Relaxed structures from a DFT study of the aqueous cleavage of the Si-O bond of Si(OH)3-OAs(OH)2 (a cluster model of arsenic-doped oxide) by water (helped by H3PO4); 3 further explicit waters

They can include metastable forms and fragments. Learned potentials proposed many of the starting structures.

The products' complex (1 As, 16 H, 14 O, 1 P and 1 Si atoms, singlet), relaxed in B3LYP-D4 in a continuum of water:
33
pbc="F F F"
O -2.048 0.818 1.127
As -1.616 0.517 2.892
O -0.212 1.683 2.951
O -0.494 -0.833 2.518
Si 2.146 0.772 0.502
O 1.132 2.058 0.634
O 3.193 0.917 1.755
O 2.946 0.82 -0.898
O -0.663 2.262 -1.422
O -0.252 -2.012 -0.985
P -1.362 -1.288 -1.851
O -0.679 -0.031 -2.501
O -2.48 -0.779 -0.873
O -1.915 -2.219 -2.854
O 1.291 -0.629 0.602
O -1.439 -3.098 1.458
O 2.025 -0.194 -3.163
H -2.806 1.426 1.077
H -0.439 2.444 3.512
H 0.59 2.061 1.466
H 3.847 0.216 1.898
H 2.584 0.421 -1.741
H -0.321 2.898 -2.07
H -0.012 2.264 -0.677
H -0.969 -1.664 2.226
H -0.694 0.89 -2.02
H -2.224 -0.201 -0.083
H 0.376 -1.424 -0.456
H 0.649 -0.693 1.371
H -1.085 -2.91 0.566
H -2.399 -3.156 1.336
H 1.052 -0.211 -3.033
H 2.281 -1.124 -3.266
